{"formula": "a bilayer of SnSSe (S-Sn-Se from the bottom) on SnSe2 in AbC AbC stacking", "case": "sites lettered from the bottom, anions in capitals, strained to a common lattice", "xc": "rev-vdW-DF2 with spin-orbit coupling", "remark": "not checked against measurements", "absolute Γ-point VBM position (referenced to the vacuum above) [eV]": -5.822, "wavefunction weight on layer 1 from the bottom at the valence band edge Ev [%]": 99, "wavefunction weight on layer 2 from the bottom at the valence band edge Ev [%]": 1, "M-point conduction-band minimum (CBM) measured from the upper-surface vacuum level [eV]": -5.388, "CBM weight on layer 1 from the bottom [%]": 32, "CBM weight on layer 2 from the bottom [%]": 68}
{"formula": "a bilayer of GaSe-type Ga2SeTe (Te-Ga-Ga-Se from the bottom) on SnSe2 in AbC AccA stacking", "case": "sites lettered from the bottom, anions in capitals, strained to a common lattice", "xc": "HSE06 on r2SCAN+rVV10 geometries", "remark": "not checked against measurements", "absolute Γ-point VBM position (referenced to the vacuum above) [eV]": -5.699, "wavefunction weight on layer 1 from the bottom at the valence band edge Ev [%]": 0.00, "wavefunction weight on layer 2 from the bottom at the valence band edge Ev [%]": 100, "M-point conduction-band minimum (CBM) measured from the upper-surface vacuum level [eV]": -5.308, "CBM weight on layer 1 from the bottom [%]": 96, "CBM weight on layer 2 from the bottom [%]": 4}
{"formula": "4-layer GaSe with stacking sequence AbbA-BccB-CaaC-BccB", "case": "site order: bottom to top, uppercase = anion", "xc": "HSE06 on r2SCAN+rVV10 geometries", "remark": "not checked against measurements", "valence band edge position EV relative to E_vac above the slab (at 0.08 of the path from Γ to M) [eV]": -5.725, "wavefunction weight on layer 1 from the bottom at the valence band edge Ev [%]": 13, "wavefunction weight on layer 2 from the bottom at the valence band edge Ev [%]": 36, "wavefunction weight on layer 3 from the bottom at the valence band edge Ev [%]": 37, "wavefunction weight on layer 4 from the bottom at the valence band edge Ev [%]": 14, "vacuum-aligned CBM at the Gamma point (top-side vacuum reference) [eV]": -3.603}
{"formula": "a 4-layer stack of WSi2N4 in AbBcBbA BcCaCcB CaAbAaC BcCaCcB stacking", "case": "sites lettered from the bottom, anions in capitals", "xc": "r2SCAN+rVV10", "remark": "not checked against measurements", "absolute Γ-point VBM position (referenced to the vacuum above) [eV]": -5.074, "wavefunction weight on layer 1 from the bottom at the valence band edge Ev [%]": 90, "wavefunction weight on layer 2 from the bottom at the valence band edge Ev [%]": 10, "wavefunction weight on layer 3 from the bottom at the valence band edge Ev [%]": 0.00, "wavefunction weight on layer 4 from the bottom at the valence band edge Ev [%]": 0.00, "E_CBM(K) − E_vac (top side) [eV]": -3.094}
{"formula": "a 3-layer stack of α-In2Se3-type In2S3 (fourfold side down) in AbBcA BaAcB AbBcA stacking", "case": "sites lettered from the bottom, anions in capitals", "xc": "DFT-LDA", "remark": "not checked against measurements; rough, as the gap is nearly or fully closed", "VBM relative to the vacuum level above [eV]": -7.176, "conduction band edge with respect to the vacuum level above the slab [eV]": -7.219}
{"formula": "HfS₂ under PtSSe (S-Pt-Se from the bottom), AbC AcB-stacked bilayer", "case": "stacking listed bottom to top, anions in uppercase, layers strained to a common in-plane lattice constant", "xc": "r2SCAN+rVV10", "remark": "not checked against measurements", "VB maximum position w.r.t. the vacuum above the slab (at 0.25 of the Γ→K segment) [eV]": -5.697, "wavefunction weight on layer 1 from the bottom at the valence band edge Ev [%]": 18, "wavefunction weight on layer 2 from the bottom at the valence band edge Ev [%]": 82, "M-point conduction-band minimum (CBM) measured from the upper-surface vacuum level [eV]": -4.474, "CBM weight on layer 1 from the bottom [%]": 99, "CBM weight on layer 2 from the bottom [%]": 1}
{"formula": "parallel bilayer of Bi2SeTe2 in AbCaB CaBcA stacking", "case": "site order: bottom to top, uppercase = anion", "xc": "HSE06 on r2SCAN+rVV10 geometries", "remark": "not checked against measurements", "VB maximum position w.r.t. the vacuum above the slab (at 0.08 of the Γ→K segment) [eV]": -5.512, "wavefunction weight on layer 1 from the bottom at the valence band edge Ev [%]": 50, "wavefunction weight on layer 2 from the bottom at the valence band edge Ev [%]": 50, "vacuum-aligned CBM at the Gamma point (top-side vacuum reference) [eV]": -4.498, "CBM weight on layer 1 from the bottom [%]": 50, "CBM weight on layer 2 from the bottom [%]": 50}
{"formula": "PtSe₂ under PtSSe (S-Pt-Se from the bottom), AbC BaC-stacked bilayer", "case": "stacking listed bottom to top, anions in uppercase, layers strained to a common in-plane lattice constant", "xc": "rev-vdW-DF2 with spin-orbit coupling", "remark": "not checked against measurements", "VB maximum position w.r.t. the vacuum above the slab (at 0.24 of the Γ→K segment) [eV]": -4.953, "wavefunction weight on layer 1 from the bottom at the valence band edge Ev [%]": 60, "wavefunction weight on layer 2 from the bottom at the valence band edge Ev [%]": 40, "CBM with respect to the top-surface vacuum level (at 0.50 of the distance from Γ to M) [eV]": -4.496, "CBM weight on layer 1 from the bottom [%]": 31, "CBM weight on layer 2 from the bottom [%]": 69}
{"formula": "a parallel bilayer of CdI2-type ZnI2 in AbC BcA stacking", "case": "sites lettered from the bottom, anions in capitals", "xc": "DFT-LDA", "remark": "not checked against measurements", "VBM relative to the vacuum level above [eV]": -6.031, "conduction band edge with respect to the vacuum level above the slab [eV]": -4.446}
{"formula": "WSe₂, 6 layers, stacking AbA BcB AbA BcB CaC BcB", "case": "site order: bottom to top, uppercase = anion", "xc": "HSE06 on r2SCAN+rVV10 geometries", "remark": "not checked against measurements", "absolute Γ-point VBM position (referenced to the vacuum above) [eV]": -5.225, "wavefunction weight on layer 1 from the bottom at the valence band edge Ev [%]": 1, "wavefunction weight on layer 2 from the bottom at the valence band edge Ev [%]": 8, "wavefunction weight on layer 3 from the bottom at the valence band edge Ev [%]": 18, "wavefunction weight on layer 4 from the bottom at the valence band edge Ev [%]": 33, "wavefunction weight on layer 5 from the bottom at the valence band edge Ev [%]": 32}
{"formula": "bilayer of ZrSSe (S-Zr-Se from the bottom) in AbC BaC stacking", "case": "site order: bottom to top, uppercase = anion", "xc": "rev-vdW-DF2 with spin-orbit coupling", "remark": "not checked against measurements", "absolute Γ-point VBM position (referenced to the vacuum above) [eV]": -5.892, "wavefunction weight on layer 1 from the bottom at the valence band edge Ev [%]": 17, "wavefunction weight on layer 2 from the bottom at the valence band edge Ev [%]": 83, "M-point conduction-band minimum (CBM) measured from the upper-surface vacuum level [eV]": -5.443, "CBM weight on layer 1 from the bottom [%]": 99, "CBM weight on layer 2 from the bottom [%]": 1}
{"formula": "a bilayer of H-MoSeTe (Te-Mo-Se from the bottom) on H-MoSeTe (Se-Mo-Te from the bottom) in AbA CbC stacking", "case": "sites lettered from the bottom, anions in capitals", "xc": "DFT-LDA", "remark": "not checked against measurements", "VBM relative to the vacuum level above [eV]": -5.764, "conduction band edge with respect to the vacuum level above the slab [eV]": -4.532}